Simulation summary

At the HSE06 hybrid DFT level, Lu3YO6 in R3 (temperature: 300) shows a largest principal value of the lattice thermal conductivity tensor at 300 K (HSE06, phonon BTE) of 11.24 W/(m·K), an average isotopically pure lattice thermal conductivity at 300 K (BTE, HSE06) of 11.02 W/(m·K), a 4ph share of the total scattering rate of heat-carrying phonons at 300 K (HSE06 phonon BTE) of 3.0 %, a mean free path above which phonons carry half of the heat at 300 K (Boltzmann transport, HSE06) of 127.3 nm, a κ_L along a at 300 K (HSE06, BTE) of 11.24 W/(m·K) and a phononic thermal conductivity κ_ph parallel to the crystallographic b axis at 300 K from the BTE at the HSE06 level of 11.24 W/(m·K). According to Boltzmann equation in r2SCAN, Al4CON2 in I-42m has a coherence fraction κ_C/(κ_P + κ_C) at 300 K from r2SCAN BTE calculations of 0.39 %, a ratio of maximum to minimum directional lattice thermal conductivity at 300 K from the Boltzmann transport equation with the r2SCAN functional of 1.01, a κ_lat along the lowest-conductivity axis (T = 300 K, BTE, r²SCAN) of 88.34 W/(m·K), an average phonon linewidth-to-frequency ratio at 300 K from the Boltzmann transport equation with r2SCAN of 0.32 % and an average lattice thermal conductivity at 300 K (r2SCAN) of 88.55 W/(m·K).